{"compound": "glassy O-Ta (28.6 at.% Ta, balance O)", "system": "Si_Ta, site-averaged", "method": "DFT-HSE06", "remark": "this method failed its lab check; a learned potential made the glass; the carrier often lies away from the defect", "trap level Et − Ev (-1/-3) [eV]": 4.71, "trap depth Ec − Et (-1/-3) [eV]": 0.18}
{"compound": "amorphous Hf2Si2O5N2", "system": "interstitial O, mean over sites", "method": "DFT-HSE06", "remark": "this method failed its lab check in oxides; a learned potential made the glass", "trap level Et − Ev (0/-2) [eV]": 1.64, "trap depth Ec − Et (0/-2) [eV]": 2.75}
{"compound": "amorphous Si3N4", "system": "P on Si's site, mean over sites", "method": "DFT-HSE06", "remark": "this method failed its lab check in oxides; a learned potential made the glass; the carrier often lies away from the defect", "trap level Et − Ev (+1/0) [eV]": 2.70, "trap depth Ec − Et (+1/0) [eV]": 1.50}
{"compound": "amorphous SiO2", "system": "interstitial Mg, mean over sites", "method": "DFT-r2SCAN", "remark": "the same calculation in HSE06 failed its lab check; a learned potential made the glass", "trap level Et − Ev (+2/+1) [eV]": 3.34, "trap level Et − Ev (+1/0) [eV]": 4.04}